First-principles data

- clean surface of InGaZnO4 in the amorphous phase, surface O atom (bonded to 2 Ga, and to In of the adsorbate; 0.3 Å below the adsorbate-free surface's top heavy atom) beside intact adsorbed (3-dimethylaminopropyl)dimethylindium, coverage = 0.86/nm2: r²SCAN+rVV10 (remark: one small patch, and a learned potential made the glass; partly dissociated, with a bond stretched by over 18%; at best metastable, as a reacted form is lower) shortest O-Ga bond distance 1.82 Å, longest O-Ga bond distance 2.06 Å, substrate–adsorbate bond distance d(O–In) 2.09 Å
- a-InGaZnO (In:Ga:Zn = 2:1:1), O atom (bonded to 2 In and 1 Ga at 1.85 to 2.15 Å), pristine structure from quench run 1: DFT (r2SCAN) (remark: such values missed their lab check; a learned potential made the glass) ¹⁷O quadrupolar coupling constant C_Q 4.44 MHz, electric-field-gradient (EFG) asymmetry η 0.51
- H out-diffusion at the stepped Mo(321) surface, adsorbed hydrogen at 14.4 atoms per nm² (8 per cell), only the most loosely bound atom below the surface, moving from its most favorable site between 2.15 and 4.3 Å deep to the most favorable one at most 2.15 Å deep: rev-vdW-DF2 (remark: not checked against measurements) overall classical barrier height (ZPE excluded) 0.27 eV, zero-point energy (ZPE) contribution to the activation barrier -0.04 eV, pre-exponential factor at 300 °C 1.1e+13 s⁻¹
- TaF5 + N2H4 → Ta(NH2NH)F4 + HF (gas-phase protonolysis): PW6B95-D3(BJ)//ωB97X-D3(BJ) (remark: the same calculation in ωB97M-V missed its lab check on transition metals' reaction enthalpies) enthalpy of reaction at 298 K 22.0 kJ mol⁻¹
- a shorted capacitor of tetragonal (P4mm) PbTiO3 (001) between SrO-ended SrNbO3(001) electrodes, 17 cation planes thick, ending in TiO2, cubic perovskite SrNbO3 strained to fit the film, abrupt single-domain model: r²SCAN+rVV10 (remark: not checked against measurements; carriers spilled into the film in r2SCAN+rVV10, so barriers and fields reflect a pinned band edge, not the interface) bulk-normalized out-of-plane polarization at the film's midplane 82 %
- (0001) surface of β-Si3N4 with NH2 and NH coverages of 6.0 and 6.0 nm⁻², F atom (in F4H3MoN2; bonded to Mo; accepting 2 H bonds from N; one of 3 alike) of the adsorbed product of the step N-MoF5* + N2H4 → N-MoF4(NHNH2)* + HF (earlier: MoF6 binds at N-H and loses F as HF), coverage = 0.67/nm2: PBEsol ΔSCF on r²SCAN+rVV10 geometries (remark: its lab check passed, but had no case like this; the product may have lower forms) F 1s XPS binding energy referred to the vacuum level of the surface before adsorption and calibrated to a single measured peak 687.40 eV
- a free-standing (100) film of 6 cation layers cut from polar orthorhombic (Pca21) HfO2, polar axis c, with 2 NH3 taken up on each face per 25 Å² cell: r²SCAN+rVV10 (remark: not checked against measurements; it may have no barrier to the lower form; only metastable) tensile surface stress along the 5.01 Å in-plane lattice vector (compression negative) -1.77 N/m, surface stress τ transverse to the 5.01 Å unit-cell edge (τ > 0 tensile) -2.43 N/m, magnitude of the shear component of the surface stress along the 5.01 Å axis 0.50 N/m
- unsupported w-GaN(10-10) film (P6_3mc, 6 cation layers), 1 adsorbed H2O per face in a 2×1 cell (33 Å²): r²SCAN+rVV10 (remark: not checked against measurements) (d_1,2 − d_bulk)/d_bulk for cation planes numbered from the surface (mean over both sides of the slab) 0.0 %, (d_2,3 − d_bulk)/d_bulk for cation planes numbered from the surface (mean over both sides of the slab) -0.2 %, (d_3,4 − d_bulk)/d_bulk for cation planes numbered from the surface (mean over both sides of the slab) -0.1 %